With DFT (r2SCAN), we obtain for the (10-12) surface of HfTa2As2Se [P-6m2] a γ_surf of 1.5 J/m².

With r²SCAN+rVV10, we obtain for a SnHgS(100) slab [P21/m] a γ_surf of 0.3 J/m².

With r²SCAN+rVV10, we obtain for a SbI4(311) slab [P-43m] a γ_surf of 0.1 J/m².

With DFT (r2SCAN), we obtain for the (111) surface of Fe2CoNi [Fm-3m] a γ_surf of 2.5 J/m².

Calculations on an ordered BiSb0.5As0.5(210) slab [Fd-3m] with r²SCAN+rVV10 (remark: perhaps lowered by a distortion) yield a γ_surf of 0.5 J/m².

Calculations on the (111) surface of Sr2CaWO6 [P21/c] with DFT (r2SCAN) yield a γ_surf of 1.2 J/m².

With DFT-PBEsol, we obtain for a Ta3Ge(100) slab [P42/n] a γ_surf of 2.7 J/m².

With DFT (r2SCAN), we obtain for the (203) surface of Be2PdO3 [P42/mmc] (remark: may be polar) a γ_surf of 1.4 J/m².